Q: What does HSE give for scandium chromite (ScCrO3) in Pnma?
A: The electronic permittivity is 4.85, the refractive index is 2.20, the birefringence is 0.063, the reflectance below the gap is 0.141 and the electronic polarisability is 6.69 Å³ per formula unit.